First-principles data

Crystal; Space group; Case; Functional; Remark; Surface energy σ [J m-2]; observed
Ta2ReRu; Fm-3m, #225; (110) slab, thickness t = 9.0 Å; PBEsol; doubtful: it includes the strain energy of another functional's geometry; 2.86; -
Ga3Al2As2Sb3; Cm; (010) surface, 8.4 Å film; LDA; doubtful: it includes the strain energy of another functional's geometry; 0.71; -
AuCu3-type LuGa3; -; (111) slab, thickness t = 7.2 Å; WC; doubtful: it includes the strain energy of another functional's geometry; 1.14; -
InAlN2; P3m1; (11-20) surface, 8.3 Å film; PET-MAD-S 1.6 (machine-learned potential); -; 1.55; -
Ti2CN; R-3m, #166; (10-10) slab, thickness t = 4.4 Å; PET-OMAD-S (machine-learned potential); -; 4.05; -
FePd; R-3m, #166; (11-20) slab, thickness t = 5.3 Å; MACE-MPA-0 (machine-learned potential); -; 1.65; -
Ti2CO2; I-4m2; (100) surface, 9.8 Å film; LDA; doubtful: it includes the strain energy of another functional's geometry; 1.24; -
tr6-CaGe2; -; (11-20) slab, thickness t = 8.0 Å; LAK; doubtful: it includes the strain energy of another functional's geometry; 0.83; -
hcp Ag; P63/mmc, #194; (0001) slab, thickness t = 14.4 Å; r2SCAN; doubtful: it includes the strain energy of another functional's geometry; 0.90; Ag (Fm-3m): mean surface energy = 1.12 J/m² (at the melting point)
SiC; Cm, #8; (010) slab, thickness t = 7.2 Å; LDA; doubtful: it includes the strain energy of another functional's geometry; 1.24; SiC (hexagonal, P63mc): mean surface energy = 3 J/m²
MnFe3B2; Fmm2, #42; (110) slab, thickness t = 3.5 Å; LDA; -; 3.60; -
Mg3ZnO4; R-3m; (11-20) surface, 7.6 Å film; PBE; -; 1.93; -
Sc4InN5; C2/m, #12; (100) slab, thickness t = 13.8 Å; PET-OMAD-S (machine-learned potential); -; 3.22; -
NbMoN2; P-6m2, #187; (11-20) slab, thickness t = 7.3 Å; PBE; doubtful: it includes the strain energy of another functional's geometry; 1.78; -
GaBP2; R3m, #160; (11-20) slab, thickness t = 5.2 Å; LDA; -; 1.05; -
WMoSi4; C2/m; (100) surface, 15.6 Å film; PBE; doubtful: it includes the strain energy of another functional's geometry; 2.46; -
TiIrSi2; Pmc21, #26; (010) slab, thickness t = 14.0 Å; MACE-MPA-0 (machine-learned potential); -; 1.57; -
Pb4SnSe5; I4/mmm; (100) surface, 6.4 Å film; PET-OMAD-S (machine-learned potential); -; 0.58; -
TaRuNiAl; P4mm, #99; (110) slab, thickness t = 8.6 Å; PBE; -; 1.85; -
TiPdSi2; Pmn21, #31; (010) slab, thickness t = 17.2 Å; PBEsol; -; 1.05; -
TaNbO5; P21/m, #11; (010) slab, thickness t = 3.9 Å; LDA; doubtful: it includes the strain energy of another functional's geometry; 0.86; -
Ru2GeSi; P4/mmm, #123; (110) slab, thickness t = 6.3 Å; r2SCAN; doubtful: it includes the strain energy of another functional's geometry; 1.51; -
WMoN2; P3m1; (11-20) surface, 8.7 Å film; PBE; doubtful: it includes the strain energy of another functional's geometry; 1.22; -
InGaPAs; Cm; (010) surface, 6.2 Å film; PBE; -; 0.49; -
Zr3CN2; Immm, #71; (001) slab, thickness t = 9.8 Å; PET-OMat-S (machine-learned potential); -; 2.10; -
SiO2; I-4, #82; (110) slab, thickness t = 12.5 Å; CHGNet 0.3.0 (machine-learned potential); -; 1.58; SiO2 (phase not stated): mean surface energy = 0.287 J/m² (surface free energy in vacuo)
Bi2Sb2S3Te3; Cm, #8; (010) slab, thickness t = 6.2 Å; PBE; doubtful: it includes the strain energy of another functional's geometry; 0.37; -
Hf2TiC3; Cmmm, #65; (010) slab, thickness t = 13.5 Å; PET-MAD-S 1.6 (machine-learned potential); -; 1.97; -
TiIrO4; I-4m2, #119; (100) slab, thickness t = 7.7 Å; PBEsol; doubtful: it includes the strain energy of another functional's geometry; 0.74; -
FePt2Ni; Pmmm, #47; (110) slab, thickness t = 6.5 Å; PET-OMat-S (machine-learned potential); -; 1.73; -
InGaNAs; P3m1; (11-20) surface, 5.4 Å film; SevenNet-0 (machine-learned potential); -; 0.01; -
Ag2Cu2Al; R3m, #160; (11-20) slab, thickness t = 8.4 Å; MACE-MPA-0 (machine-learned potential); -; 0.90; -